Simulation summary

- orthorhombic ordered Cd0.4Zn0.6S0.4Se0.6 (Imm2, No. 44), +1% equibiaxial strain in (001): RS-DDH calculated band gap 2.11 eV